tetragonal Mg4ZnIn5 (No. 123), (101) facet, slab thickness = 12.6 Å; DFT-r2SCAN; WF 3.82 eV
tetragonal WPt5Cu4 (No. 123); DFT-PBEsol; minimum optical phonon frequency ω_min at the Γ point (imaginary modes negative) 42.50 cm^-1
cubic Ti4As3 (No. 220), neutral As self-interstitial (As_i), supercell of 28 atoms; DFT-r2SCAN; D(E) averaged from about 0.4 eV below to about 0.4 eV above EF 0.701 states/eV per atom
hexagonal CoNi2InSb (No. 187), (11-20) facet, slab thickness = 4.1 Å; SCAN+rVV10; WF 4.52 eV
rhombohedral IrCu3 (No. 166), (11-20) facet, slab thickness = 6.5 Å; DFT-HSE06; D(E) averaged from about 0.2 eV below to about 0.2 eV above EF 0.408 states/eV per atom
orthorhombic Au2Al (No. 62); DFT-r2SCAN; mean atomic volume 16.5 Å³/atom
CaO (P63/mmc), (11-20) surface, 9.9 Å film; HISS; theoretical direct band gap 4.293 eV [measured: bulk CaO (phase not stated): smallest direct gap = 6.93 eV (85 K, from exciton states)]
rhombohedral Zn2SeTe (No. 160), neutral vacant Zn site (VZn) (site 2 of 8), 48-atom cell, chemical potentials of the pure elements; optB88-vdW (remark: doubtful: it includes the strain energy of another functional's geometry); E_form 2.48 eV
D019 Ti3Sn (P63/mmc), Ge substituting for Sn, 1 in 6; r2SCAN+SOC; D(E) averaged from about 0.4 eV below to about 0.4 eV above EF 1.071 states/eV per atom
ZrTi3Pt4Pd8 (I4/mmm); HISS; theoretical band gap 0.00 eV
SrSn2Te3 (C2/m), P substituting for Te (site 1 of 2), 1 in 15; r2SCAN-L (remark: doubtful: it includes the strain energy of another functional's geometry); ΔE_sub 1.42 eV
tetragonal HfPd2Ag (No. 123), (110) facet, slab thickness = 12.0 Å; N12; WF 4.10 eV
monoclinic HfSn4S9Se (No. 8); HSE06+D3(BJ) (remark: doubtful: it includes the strain energy of another functional's geometry); ΔEf -0.81 eV per atom
trigonal TiMo2RuN4 (No. 164); optB86b-vdW; D(E) averaged from about 0.4 eV below to about 0.4 eV above EF 0.641 states/eV per atom
tetragonal MgYSc (No. 129); v2-sregTM; D(E) averaged from about 0.2 eV below to about 0.2 eV above EF 1.285 states/eV per atom
trigonal niobium monosulfide (No. 156); optPBE-vdW; D(E) averaged from about 0.4 eV below to about 0.4 eV above EF 0.579 states/eV per atom
tetragonal Ta3B2 (No. 127), S substituting for B (SB), 1 in every 12 substituted; DFT (LDA) (remark: doubtful: it includes the strain energy of another functional's geometry); ΔE_sub 0.41 eV
Na2AgPbCl6 (R3), neutral Cl vacancy (site 2 of 2), 30-atom cell; DFT-HSE06; D(E) averaged from about 0.4 eV below to about 0.4 eV above EF 0.194 states/eV per atom
tetragonal MnPdP (No. 129), (100) facet, slab thickness = 7.3 Å; DFT-r2SCAN; E_surf 1.13 J m-2
trigonal CdZn2S2Te (No. 156); r2SCAN0; theoretical widest gap in the density of states around EF 2.126 eV; theoretical energy gap between occupied and unoccupied states 2.126 eV
NbZrTi2As2 (Cmcm); DFT-PBEsol; mean atomic volume 16.5 Å³/atom
monoclinic Ta11MoIr12 (No. 8); SCAN+rVV10; D(E) averaged from about 0.4 eV below to about 0.4 eV above EF 0.687 states/eV per atom
alpha-PbO2-type magnesium fluoride, (010) facet, slab thickness = 11.1 Å; DFT-HSE06; electron affinity (EA) 1.55 eV
tetragonal CuHf2Bi3 (No. 115), As substituting for Bi (AsBi) (8-fold site), 1 in every 12 substituted; DFT-r2SCAN; D(E) averaged from about 0.4 eV below to about 0.4 eV above EF 0.527 states/eV per atom